First-principles data

cesium fluoroborate in Pnma, fluorine interstitial, in the growth regime where the defect forms most readily; r2SCAN with HSE06 band edges; formation energy ΔEf with the Fermi level at the center of the bandgap: 0.30 eV
Ag2BeSiSe4 in I-4, Ag vacancy, site 2c at 0 0.5 0.25; DD-RSH-CAM; (-/0) CTL above the VBM: 0.09 eV; (-/0) CTL below the CBM: 2.81 eV
MgCdTe2 in P3m1, Ni on Mg's site, in the growth that favours it most; r2SCAN+rVV10 with HSE06 band edges; formation energy ΔEf with the Fermi level at the center of the bandgap: 0.96 eV
Cd(NH3)2B6O10N2H6 (010) in Fdd2, top layer H, then 2 H, N, H, H and N, from the bulk band edges; r2SCAN+rVV10; ionization potential: 3.73 eV
stannite-type Cu2HgGeS4, germanium vacancy, in the growth regime where the defect forms most readily; r2SCAN with HSE06 band edges (remark: further charges may be stable); formation energy E_f of the defect with charge +2 for a Fermi level at the top of the valence band: 2.36 eV; formation energy E_f of the defect with charge +1 for a Fermi level at the top of the valence band: 2.76 eV; formation energy E_f of the defect with charge 0 for a Fermi level at the top of the valence band: 3.00 eV; formation energy E_f of the defect with charge -1 for a Fermi level at the top of the valence band: 3.77 eV; formation energy E_f of the defect with charge -2 for a Fermi level at the top of the valence band: 4.30 eV; formation energy E_f of the defect with charge -3 for a Fermi level at the top of the valence band: 5.64 eV
Hf3Ge2 in P4/mbm, Ti in dilute solid solution; r²SCAN (remark: it replaces Hf); enthalpy of solution at saturation: 0.37 eV; volume change ΔV: -4.1 Å³ per solute atom
Ag2In2SeS3 in C2, F on Se's site; r2SCAN+rVV10 with HSE06 band edges; (0/+) CTL above the VBM: 1.33 eV; (0/+) CTL below the CBM: 0.02 eV; (-/0) CTL above the VBM: 1.33 eV; (-/0) CTL below the CBM: 0.02 eV
Zn8Se7S in F-43m, fluorine dopant on a selenium site, at (x, y, z) = (0.5, 0.25, 0.25), Wyckoff 24g; r2SCAN with HSE06 band edges; luminescence band width at 300 K for capture of a hole by the defect with charge -1: 0.45 eV
Bi3SbO7 in P-1, silicon dopant on an antimony site, at (0, 0, 0.5) on the 1b Wyckoff position; HSE; (-/+) CTL below the CBM: 2.80 eV
Y3BiO7 (102) in P-1, top layer 3 O, then 3 O and O, from the bulk band edges; r²SCAN; ionization potential: 6.73 eV
monoclinic zirconium oxide, sodium dopant on a zirconium site; HSE; (0/+) CTL above the VBM: 0.70 eV; (0/+) CTL below the CBM: 4.55 eV; (-/0) CTL above the VBM: 1.59 eV; (-/0) CTL below the CBM: 3.67 eV; (3-/-) CTL above the VBM: 1.60 eV; (3-/-) CTL below the CBM: 3.66 eV
lithium hexafluorotantalate (01-12) in R-3, top layer F, then 2 F; r²SCAN; perpendicular relaxation of the outermost fluorine atoms away from the slab's central plane: 0.10 Å